Computed values

Task: estimate the DFT-r2SCAN result for a neutral Ni vacancy (13-fold site) in hexagonal Zn₂Ni₆Ge [P6̄2m] (27 atoms per supercell, pure elements as reference).
Answer: formation energy E_f 1.13 eV